First-principles data

elementary step CH3C(C)CHC(CH)CH3* + O* → CH3C(CH)CHC(C)CH2* + OH* on Ru(10-15) by harmonic transition-state theory on rev-vdW-DF2 (remark: this method missed its lab check on barriers) → log10 of the forward rate constant in site⁻¹ s⁻¹ at 200 °C and unit coverages -0.4, log10 of the forward rate constant in site⁻¹ s⁻¹ at 300 °C and unit coverages 1.9, log10 of the forward rate constant in site⁻¹ s⁻¹ at 400 °C and unit coverages 3.6, log₁₀(k_−1/s⁻¹), reverse step, per site with θ = 1 for each reacting adsorbate, T = 300 °C 3.1
reaction [MoO3(OH)]⁻ + C6H8O7 ⇌ [MoO2(C6H6O7)(OH)]⁻ + H2O in aqueous solution, ligand, in any protonation state: citrate by LC-ωPBE-D3(BJ)/SMD//B3LYP-D4 with no outer waters (remark: not checked against measurements, and ωB97M-V/SMD's mean absolute error on binding constants is 8.1 log units) → base-10 logarithm of the equilibrium constant at 25 °C 7.5
polar orthorhombic (Pca21) HfO2 with Y on 12.5% of the cation sites and compensating vacancies on 3.12% of the O sites, (001) film at 0% biaxial strain, one quasi-random Hf28Y4O62 cell by r²SCAN+rVV10 → average Born effective charge of Y 3.94 e, average Born effective charge of Hf 5.13 e, average Born effective charge of O -2.57 e
glassy InGaZnO4, O atom (bonded to 2 Ga and 1 Zn; 3.73 Å from the defect) at interstitial H (charge +1; as a hydroxyl; nearest metals Ga at 2.5 Å, Ga at 2.6 Å, In at 2.6 Å, Ga at 2.9 Å and Zn at 3.1 Å) by LAK on r²SCAN geometries (remark: such values missed their lab check; a learned potential made the glass) → ¹⁷O quadrupole coupling constant (C_Q) 4.28 MHz
amorphous mixed oxide of indium, gallium and zinc in the atomic proportions 1:1:2, Ga atom (bonded to 4 O; 3.15 Å from the defect) at interstitial H (charge -1; as a hydroxyl; nearest metals In at 2.5 Å, In at 2.6 Å, In at 2.8 Å, Zn at 2.8 Å and Ga at 3.0 Å) by LAK on r²SCAN geometries (remark: such values missed their lab check; a learned potential made the glass; metals trap two of the electrons, and in HSE06 such forms are almost never as stable as charge +1; includes a lasting rearrangement of the glass) → ⁷¹Ga quadrupole coupling constant (C_Q) 22.5 MHz
Ga-Zn-O in the amorphous phase (Ga:Zn at. ratio 2:1), O vacancy holding one H (charge +1) by r²SCAN (remark: not checked against measurements; a learned potential made the glass; without the cell's charged background, about 0.2 eV higher per unit of positive charge; with the core hole its sign may differ; some sites include a lasting rearrangement of the glass) → ΔBE(O 1s) (initial state, with defect minus without for the same atoms, mean over O at r ≤ 4 Å from the defect, 6-site average) 0.05 eV, initial-state ΔEB(O 1s) (mean for the defect's O neighbors within 4 Å, referenced to the same atoms in the defect-free cell, lowest of 6 sites) -0.19 eV, highest of 6 per-site averages of the initial-state O 1s XPS binding energy shift for oxygen within 4 Å of the defect, with respect to the same atoms in its absence 0.22 eV
La-Pt compound La3Pt2 (R-3), r2SCAN-relaxed structure by r²SCAN + SOC + Boltzmann transport with a constant mean free path (remark: the same calculation in r2SCAN missed its lab check; the mean Hall coefficient's sign depends on the scattering that is assumed) → ordinary RH at 295 K (H ∥ a, low-field limit, negative if electron-like) -8.48 ×10⁻¹⁰ m³/C, 295 K low-field ordinary Hall coefficient (B along c, electrons negative, holes positive) 0.922 ×10⁻¹⁰ m³/C, directionally averaged low-field Hall coefficient R0 at T = 295 K -5.34 ×10⁻¹⁰ m³/C
HfO2 (P21/c), baddeleyite structure, axes a < b < c, β = 100°, in tension along [010], other stresses relaxed by r²SCAN → true stress at 10.9% tensile strain 28.3 GPa, true stress at 11.2% tensile strain 28.2 GPa, true stress at 11.6% tensile strain 27.9 GPa
In-Zn-O in the amorphous phase (In:Zn at. ratio 1:2), O atom (bonded to 2 In and 2 Zn at 2.00 to 2.26 Å), quenched, defect-free, sample ID 2 by LAK on r²SCAN geometries (remark: such values missed their lab check; a learned potential made the glass) → ¹⁷O quadrupole coupling constant (C_Q) 2.58 MHz
ZrSiO4 (I41/amd), interstitial W by G0W0@r²SCAN + r²SCAN relaxation energies (remark: a lower state may be missing; spin-orbit coupling matters here, and is left out; less sure for a partly filled d or f shell; the host's gap may be too narrow; not converged with the cell's size; not checked against measurements) → (+/0) donor level above the valence band 5.38 eV
the gas-phase dissociative electron attachment e⁻ + RhClBr2 → RhBr2 + Cl⁻ by r²SCAN-D4//ωB97X-D3(BJ) (remark: not checked against measurements; a ground state's spin is unsure) → 0 K thermochemical threshold energy -1.15 eV
amorphous mixed oxide of indium, gallium and zinc in the atomic proportions 2:3:1, H atom (of a hydroxyl; nearest O at 0.981 and 1.86 Å; its O has In at 2.15 Å (which has 6 O), In at 2.24 Å (6 O), In at 2.39 Å (5 O)) at interstitial H (charge +1; as a hydroxyl; nearest metals Ga at 2.6 Å, In at 2.6 Å, Ga at 2.7 Å, In at 2.8 Å and In at 3.0 Å) by HSE06 on r²SCAN geometries (remark: such values missed their lab check, which had only other elements; a learned potential made the glass) → ²H quadrupole coupling constant C_Q 0.245 MHz, EFG asymmetry parameter η 0.03
glassy Ga2O3, O atom (bonded to 3 Ga; 2.61 Å from the defect) at an O vacancy holding two H (charge +2; as one H on metal and a hydroxyl; the missing O was bonded to 3 Ga; nearest metals Ga at 1.8 Å, Ga at 1.8 Å, Ga at 2.6 Å, Ga at 3.1 Å and Ga at 3.5 Å) by r²SCAN (remark: such values missed their lab check; a learned potential made the glass) → ¹⁷O quadrupole coupling constant (C_Q) 6.67 MHz, EFG asymmetry parameter η 0.24
wurtzite AlN with Zn on 16.7% of the cation sites and Zr on 16.7% of the cation sites, (0001) film at -1% biaxial strain, one quasi-random Al32Zn8Zr8N48 cell by r²SCAN (remark: not checked against measurements) → longitudinal acoustic velocity along c (open circuit) 8.58 km s⁻¹
cubic Y2O3, interstitial hydrogen atom (H(i)), charge +1, C1 symmetry, local vibrational mode: the 2nd highest of 3, a bend or wag of H across its bond to O by HSE06 at r²SCAN's lattice → harmonic wavenumber 1027 1/cm
Y-Ni-Sn compound Y2Ni2Sn (Immm), r2SCAN-relaxed structure, a < b < c by GGA-PBEsol → average Fermi velocity 3.99 ×10⁵ m/s
gas-phase ion-pair formation e⁻ + SeCl(OMe) → Se(OMe)⁺ + Cl⁻ + e⁻ by PBE0-D3(BJ)//ωB97X-D3(BJ) (remark: not checked against measurements) → 0 K thermochemical threshold energy 7.86 eV
CoH(PF3)4(ads) on (Al,Co)-terminated CoAl(110) with PF3(ads) already present at 1.9 nm⁻², 1.6 nm² surface supercell by rev-vdW-DF2 → sum of net atomic Bader charges over the adsorbate -0.12 e, work function change upon adsorption, ΔΦ -0.14 eV, highest harmonic wavenumber of the adsorbate 1915 1/cm
gas-phase reaction TaH3Cp2 → TaH2Cp2 + H by PBE0-D3(BJ) (remark: not checked against measurements) → heat of reaction, ΔH, at 298 K 258.9 kJ/mol, ΔS_rxn (298 K, 1 bar) 122 J/(mol K)
amorphous In-Ga-Zn oxide (In:Ga:Zn = 4:2:3), O atom (bonded to 1 Ga and 3 Zn at 1.89 to 2.03 Å), defect-free, quenched sample 2 by r²SCAN (remark: such values missed their lab check; a learned potential made the glass) → ¹⁷O quadrupole coupling constant (C_Q) -1.79 MHz, EFG asymmetry parameter η 0.48
P42/nmc tetragonal ZrO2, Sm on 18.8% of cation sites, compensating O vacancies on 4.69% of O sites, fully relaxed, single Zr26Sm6O61 SQS by r²SCAN (remark: not checked against measurements; the tetragonal cell is distorted, and is tetragonal only on average; the cell is held, and may deform if free; nearer to cubic than to tetragonal) → mean optical dielectric constant 4.88
tetragonal Mo5Si3 (I4/mcm) by optB88-vdW//rev-vdW-DF2 → harmonic formation enthalpy at 298 K -0.302 eV per atom
H2O adsorbate on a distorted, bare cubic TaN(100) slab, molecular adsorption, coverage 0.65 nm⁻² by rev-vdW-DF2 (remark: the thin slab distorts; the surface is metastable, as it has a lower form; at best metastable, as a reacted form is lower in r2SCAN+rVV10) → minimum O-Ta distance between adsorbate O and surface Ta 2.27 Å
Al7BN8 (Cm), Hf on Al's site, an ordered alloy, on the 4b site with 4 N neighbours at a mean 1.90 Å by HSE06 → closest hafnium–nitrogen distance, charge state -3 2.04 Å, Hf dopant offset from the lattice site at q = -3 0.16 Å
Zr5Sn3S (zirconium tin sulfide) (P6_3/mcm), r2SCAN-relaxed structure by LAK → average Fermi velocity 3.91 ×10⁵ m/s
transition state in the aqueous cleavage of the Sn-N bond of Sn(OH)3-NHSn(OH)3 (a cluster model of the oxidised surface of a nitride of Sn) by OH⁻, 3 further explicit waters, etchant at 1 mol/L, hydrolysis; at this point: Sn-N breaks by ωB97M-V/SMD//B3LYP-D4 → Wiberg index of the scissile Sn–N bond to the leaving group 0.05, q_IAO(central Sn) 1.94 e, charge of the departing N atom in the intrinsic atomic orbital basis -1.00 e
porous organosilicate glass (SiCOH) with two methyl groups to three Si (modelled as Si27C18O45H54), one CO2 molecule, at one cell's bottleneck, centred 2.68 Å from the nearest atom of the undisturbed glass, closest contact C to H 2.72 Å by PBE0-D3(BJ) on r²SCAN+rVV10 geometries (remark: not checked against measurements; the glass is a bond-switching model; a lower path may be missing) → percolation barrier for permeation through the glass, measured from the free gas -0.21 eV, ETS − E_min for diffusion (TS: highest point of the easiest path through the glass, min: lowest-energy site) 0.21 eV
gaseous GaMe(OSiH3)⁻, singlet, anion of: methyl(siloxo)gallium by ωB97X-D3(BJ) → ZPVE 1.703 eV
the reaction SiIOH* → OH* + SiI* on Si-terminated hexagonal MoSi2(10-11) by rev-vdW-DF2 (remark: not checked against measurements) → ΔEr (each adsorbed species calculated separately) -0.26 eV
the gas-phase reaction MoOCl4 + HOSiH2OSiH2OH → Mo(OSiH2OSiH2OH)(OH)Cl4, second reactant: a molecular model of a pair of neighbouring silanols; surface modeled: silica by transition-state theory with Eckart tunneling on r²SCAN-D4//ωB97X-D3(BJ) (ωB97X-V for some structures) (remark: not checked against measurements; a proton relay through the neighboring OH wasn't searched, and can be far lower) → log₁₀[k∞(100 °C)/(cm³ molec⁻¹ s⁻¹)] -25.0, log₁₀[k∞(200 °C)/(cm³ molec⁻¹ s⁻¹)] -23.2, log₁₀[k∞(300 °C)/(cm³ molec⁻¹ s⁻¹)] -21.9, log₁₀[k∞(400 °C)/(cm³ molec⁻¹ s⁻¹)] -21.0
the gas-phase ion-pair formation e⁻ + GeH3(NEt2) → GeH2(NEt2)⁺ + H⁻ + e⁻ by PBE0-D3(BJ)//ωB97X-D3(BJ) (remark: not checked against measurements) → 0 K thermochemical threshold energy 8.93 eV
otherwise H-covered Si(001) with a (2×1) reconstruction, reaction SiHCl3(g) → SiCl3* + H* (dissociative adsorption) at the two atoms of one dimer (bare Ge and bare Ge), surface cell area 2.36 nm² by ωB97M-V//r²SCAN+rVV10 (remark: not checked against measurements) → adsorption energy prior to reaction, negative for binding -0.45 eV, energy of reaction, from isolated reactants to product -2.17 eV